Calculations on S on Si's site next to interstitial C in diamond cubic Si (Fd-3m) (net spin 1 μB at charge +1 and 0 μB at charge 0) with HISS + one-dimensional multiphonon theory with HSE06 coupling (remark: the same atoms are lower as another defect; such values missed their lab check badly, and real capture can be far faster) yield a direct multiphonon capture cross-section at 300 K (hole capture at charge 0) of 2.7e-15 cm².
Calculations on a gallium vacancy in IGZO (P2/m, no. 10) (ordered cation arrangement, net magnetization 1 μB (q = -2), 0 μB (q = -3)) with DD-r²SCAN + one-dimensional multiphonon theory with HSE06 coupling (remark: one charge is never the lowest (negative U); the same atoms are lower as another defect; the carrier changes its orbital on the way; other routes probably dominate; such values missed their lab check badly, and real capture can be far faster) yield a direct multiphonon capture cross-section at 300 K (electron capture at charge -2) of 2.4e-20 cm².
With HISS + one-dimensional multiphonon theory with HSE06 coupling, we obtain for La on Hf's site next to interstitial H in monoclinic HfO2 (P21/c) (net spin 2 μB at charge +2 and 1 μB at charge +1) (remark: the same atoms are lower as another defect; the host also self-traps holes; from an extrapolated curve; such values missed their lab check badly, and real capture can be far faster) a direct multiphonon capture cross-section at 300 K (hole capture at charge +1) of 2.1e-17 cm².
With HISS + one-dimensional multiphonon theory with HSE06 coupling, we obtain for rhodium at an interstitial site in β-silicon nitride (total spin moment of 1 μB in the 0 charge state and 0 μB in the -1 charge state) (remark: the carrier changes its orbital on the way; such values missed their lab check badly, and real capture can be far faster) a direct multiphonon capture cross-section at 300 K (electron capture at charge 0) of 4.7e-17 cm².
Calculations on platinum at an interstitial site in 4H-silicon carbide (total spin moment of 0 μB in the 0 charge state and 1 μB in the -1 charge state) with r²SCAN + one-dimensional multiphonon theory with HSE06 coupling (remark: other routes probably dominate; such values missed their lab check badly, and real capture can be far faster) yield a direct multiphonon capture cross-section at 300 K (hole capture at charge -1) of 2.8e-24 cm².
Calculations on a gallium-on-nitrogen antisite in wurtzite gallium nitride (total spin moment of 2 μB in the +2 charge state and 3 μB in the +1 charge state) with r²SCAN + one-dimensional multiphonon theory with HSE06 coupling (remark: the carrier changes its orbital on the way; other routes probably dominate; depends on where the coupling is taken; such values missed their lab check badly, and real capture can be far faster) yield a direct multiphonon capture cross-section at 300 K (electron capture at charge +2) of 9.8e-19 cm².